Compound & Space group & Method & Result \\
\hline
KMgAlH6 & P312 & DFT (r2SCAN) & electron density of states mass 0.53 m_e; effective density of conduction states at 300 K 9.7e+18 per cm³; distance to the next conduction band 1.15 eV; hole mass 3.2 m_e; hole density of states mass 5.4 m_e; effective density of valence states at 300 K 3.2e+20 per cm³ \\
TlCuCoCl$_4$ (thallium copper cobalt chloride) & I$\bar{4}$ & r2SCAN+U+rVV10 & electron density of states mass 14 m_e; effective density of conduction states at 300 K 1.2e+21 per cm³; distance to the next conduction band of its spin 0.00 eV; distance to the conduction bottom of the other spin 1.66 eV; hole mass 8.0 m_e; hole density of states mass 3.9 m_e \\
Na$_2$PaTaN$_4$ (sodium protactinium tantalum nitride) & P2/m & DFT (r2SCAN) & electron density of states mass 1.2 m_e; effective density of conduction states at 300 K 3.2e+19 per cm³; distance to the next conduction band 0.93 eV; hole mass 0.64 m_e; hole density of states mass 1.0 m_e; effective density of valence states at 300 K 2.6e+19 per cm³ \\
Na$_4$HgAs$_2$ (sodium mercury arsenide) & R$\bar{3}$m & r2SCAN+rVV10 & electron density of states mass 0.23 m_e; effective density of conduction states at 300 K 2.8e+18 per cm³; distance to the next conduction band 2.11 eV; hole mass 1.2 m_e; hole density of states mass 2.9 m_e; effective density of valence states at 300 K 1.3e+20 per cm³ \\
RbCaScCl$_6$ (rubidium calcium scandium chloride) & P$\bar{3}$1c & r2SCAN+rVV10 & electron density of states mass 31 m_e; effective density of conduction states at 300 K 4.3e+21 per cm³; distance to the next conduction band 0.00 eV; hole mass 14 m_e; hole density of states mass 18 m_e; effective density of valence states at 300 K 1.9e+21 per cm³ \\
AuAlSe2 & I-42m & r2SCAN+rVV10 & electron density of states mass 1.0 m_e; effective density of conduction states at 300 K 2.6e+19 per cm³; distance to the next conduction band 0.19 eV; hole mass 0.62 m_e; hole density of states mass 2.0 m_e; effective density of valence states at 300 K 7e+19 per cm³ \\
NaAu$_2$F$_7$ (sodium gold fluoride) & C2/c & DFT (r2SCAN) & electron density of states mass 5.3 m_e; effective density of conduction states at 300 K 3.1e+20 per cm³; distance to the next conduction band 0.04 eV; hole mass 25 m_e; hole density of states mass 26 m_e; effective density of valence states at 300 K 3.4e+21 per cm³ \\
CaCuTeO5 & C2/c & DFT (r2SCAN) & electron density of states mass 7.5 m_e; effective density of conduction states at 300 K 5.2e+20 per cm³; distance to the next conduction band of its spin 0.00 eV; hole mass 11 m_e; hole density of states mass 14 m_e; effective density of valence states at 300 K 1.3e+21 per cm³ \\
Cs$_2$AcPuS$_4$ (cesium actinium plutonium sulfide) & P2/m & r2SCAN+rVV10 & electron density of states mass 5.0 m_e; effective density of conduction states at 300 K 2.8e+20 per cm³; distance to the next conduction band of its spin 0.14 eV; distance to the conduction bottom of the other spin 0.64 eV; hole mass 4.7 m_e; hole density of states mass 2.4 m_e \\
K$_2$NbBr$_6$ (potassium niobium bromide) & P2$_1$/c & r2SCAN+rVV10 & electron density of states mass 2.6 m_e; effective density of conduction states at 300 K 1e+20 per cm³; distance to the next conduction band of its spin 0.00 eV; distance to the conduction bottom of the other spin 0.47 eV; hole mass 3.5 m_e; hole density of states mass 2.8 m_e \\
K$_2$Sc$_2$P$_2$O & I4/mmm & DFT (r2SCAN) & electron density of states mass 1.1 m_e; effective density of conduction states at 300 K 2.8e+19 per cm³; distance to the next conduction band 1.32 eV; hole mass 1.0 m_e; hole density of states mass 2.9 m_e; effective density of valence states at 300 K 1.3e+20 per cm³ \\
TlIn$_5$S$_7$ (thallium indium sulfide) & P2$_1$/m & DFT (r2SCAN) & electron density of states mass 0.48 m_e; effective density of conduction states at 300 K 8.2e+18 per cm³; distance to the next conduction band 0.00 eV; hole mass 0.60 m_e; hole density of states mass 0.64 m_e; effective density of valence states at 300 K 1.3e+19 per cm³ \\
Rb$_2$NiCl$_6$ (rubidium nickel chloride) & Fm$\bar{3}$m & r2SCAN+U+rVV10 & electron density of states mass 1.8 m_e; effective density of conduction states at 300 K 5.8e+19 per cm³; distance to the next conduction band 0.63 eV; hole mass 2.0 m_e; hole density of states mass 7.3 m_e; effective density of valence states at 300 K 5e+20 per cm³ \\
Rb$_2$TeI$_4$ & I4/mmm & r2SCAN+rVV10 & electron density of states mass 2.3 m_e; effective density of conduction states at 300 K 8.7e+19 per cm³; distance to the next conduction band 0.87 eV; hole mass 4.4 m_e; hole density of states mass 7.5 m_e; effective density of valence states at 300 K 5.1e+20 per cm³ \\
NaCuZrSe2S & C2/m & DFT (r2SCAN) & electron density of states mass 2.7 m_e; effective density of conduction states at 300 K 1.1e+20 per cm³; distance to the next conduction band 0.06 eV; hole mass 0.48 m_e; hole density of states mass 1.5 m_e; effective density of valence states at 300 K 4.8e+19 per cm³ \\
C16H22La2O14P4 & P-1 & r2SCAN+rVV10 & electron density of states mass 5.2 m_e; effective density of conduction states at 300 K 3e+20 per cm³; distance to the next conduction band 0.04 eV; hole mass 7.7 m_e; hole density of states mass 9.2 m_e; effective density of valence states at 300 K 7e+20 per cm³ \\
TlInSn$_2$Br$_6$ (thallium indium tin bromide) & R3 & r2SCAN+rVV10 & electron density of states mass 3.2 m_e; effective density of conduction states at 300 K 1.4e+20 per cm³; distance to the next conduction band 0.03 eV; hole mass 2.4 m_e; hole density of states mass 3.3 m_e; effective density of valence states at 300 K 1.5e+20 per cm³ \\
YMgB$_5$O$_{10}$ & P2$_1$/c & DFT (r2SCAN) & electron density of states mass 1.7 m_e; effective density of conduction states at 300 K 5.6e+19 per cm³; distance to the next conduction band 0.18 eV; hole mass 15 m_e; hole density of states mass 16 m_e; effective density of valence states at 300 K 1.6e+21 per cm³ \\
BaBr8In2U & P2/m & r2SCAN+U & electron density of states mass 9.0 m_e; effective density of conduction states at 300 K 6.8e+20 per cm³; distance to the next conduction band of its spin 0.03 eV; distance to the conduction bottom of the other spin 1.06 eV; hole mass 2.9 m_e; hole density of states mass 1.8 m_e \\
KSrUCl6 & P-31c & r2SCAN+U & electron density of states mass 9.1 m_e; effective density of conduction states at 300 K 6.9e+20 per cm³; distance to the next conduction band of its spin 0.00 eV; distance to the conduction bottom of the other spin 0.39 eV; hole density of states mass 39 m_e; effective density of valence states at 300 K 6.2e+21 per cm³ \\
Ga$_3$AlSb$_4$ (gallium aluminum antimonide) & P$\bar{4}$3m & r2SCAN+rVV10 & electron density of states mass 0.35 m_e; effective density of conduction states at 300 K 5.2e+18 per cm³; distance to the next conduction band 0.00 eV; hole mass 0.30 m_e; hole density of states mass 1.0 m_e; effective density of valence states at 300 K 2.7e+19 per cm³ \\
Cl6CsTl2Tm & R3 & r2SCAN+rVV10 & electron density of states mass 2.9 m_e; effective density of conduction states at 300 K 1.2e+20 per cm³; distance to the next conduction band 0.28 eV; hole mass 4.6 m_e; hole density of states mass 7.5 m_e; effective density of valence states at 300 K 5.1e+20 per cm³ \\
SrBiGaO4 & Cmcm & DFT (r2SCAN) & electron density of states mass 0.85 m_e; effective density of conduction states at 300 K 2e+19 per cm³; distance to the next conduction band 0.45 eV; hole mass 0.72 m_e; hole density of states mass 2.6 m_e; effective density of valence states at 300 K 1e+20 per cm³ \\
gamma-CuMoO$_4$ & - & DFT (r2SCAN) & electron density of states mass 8.2 m_e; effective density of conduction states at 300 K 5.9e+20 per cm³; distance to the next conduction band of its spin 0.24 eV; hole mass 25 m_e; hole density of states mass 17 m_e; effective density of valence states at 300 K 1.8e+21 per cm³ \\